compound & symmetry & theory & magnetic moment per atom [μ_B/atom] \\
\hline
RhFe5 & C2/m & DFT-r2SCAN & 2.46 \\